{"compound": "interstitial C at the tetragonal WSi2(110)/N-terminated TiN(111) interface", "system": "area per solute 0.71 nm², supercell with 4:9 surface cells, rotation angle 0.2°, in-plane strains in TiN of 1.2% and 0.4%", "method": "DFT-r2SCAN", "remark": "not checked against measurements; an idealized interface, with no sites tried inside the TiN", "free-surface segregation energy from an interstitial site in bulk WSi2 (negative if bound) (solute on the WSi2 fracture surface) [eV]": -4.38}
{"compound": "interstitial N at the coincidence interface of tetragonal WSi2(110) with Si-terminated 3C-SiC(111)", "system": "one solute atom per 0.71 nm², matched at 4:9 surface cells, rotated by 0.2°, SiC strained by -1.7% and -2.5%", "method": "DFT-r2SCAN", "remark": "not checked against measurements; an idealized interface, with no sites tried inside the SiC", "free-surface segregation energy from an interstitial site in bulk WSi2 (negative if bound) (solute on the WSi2 fracture surface) [eV]": -4.73}